DFT results

GaAl3P3Sb (Pmm2); DFT-PBEsol (remark: doubtful); static dielectric constant 12.1
Zn<sub>6</sub>HfO<sub>8</sub> (Fm-3m); DFT-r2SCAN (remark: doubtful: two programs disagree under PBEsol); static dielectric constant 25.0
MgCdO2 (R3m); DFT-PBEsol (remark: doubtful); static dielectric constant 8.7
ordered KSe<sub>0.5</sub>S<sub>0.5</sub> (P6<sub>3</sub>mc); r²SCAN+D3(BJ)-ATM; static dielectric constant 6.1
M'-YTaO4 (P2/c), -1% biaxial strain in the (010) plane; DFT-PBEsol; static dielectric constant 15.9
CsYIn<sub>2</sub>I<sub>4</sub>Br<sub>2</sub> (P1), +1% strain applied along the [001] axis; DFT-r2SCAN (remark: doubtful: this method may have relaxed the cell to another structure than the given one); static dielectric constant 11.7
NaAlPo<sub>2</sub> (I4/mcm); DFT-r2SCAN; static dielectric constant 18.9
rhombohedral RbK2LaBr6 (R3); N12; static dielectric constant 5.9
pyrochlore Lu2Ti2O7 (Fd-3m), at 1.5 GPa; DFT-r2SCAN; static dielectric constant 212.6
Cd<sub>2</sub>Sn<sub>3</sub>O<sub>8</sub> (C2/m); DFT-r2SCAN; static dielectric constant 10.1
KSnS<sub>3</sub> (P-1); DFT-PBEsol; static dielectric constant 11.0
LiVO<sub>3</sub> (Cm); DFT-r2SCAN; static dielectric constant 5.3 [expt.: LiVO3 (C2/c): static permittivity = 20 (single crystal, along Z)]
YCuSnSe<sub>2</sub>S (Cc); DFT-PBEsol (remark: doubtful); static dielectric constant 40.5
Lu<sub>2</sub>O<sub>3</sub> (C2/m); DFT-r2SCAN; static dielectric constant 30.5 [expt.: Lu2O3 (cubic, Ia-3): static permittivity = 12.5 (bulk value)]
CaMgHfZrN4 (P2/m); DFT-PBEsol (remark: doubtful); static dielectric constant 67.6
BaSnSeO<sub>6</sub> (P312); r²SCAN+D3(BJ); static dielectric constant 10.2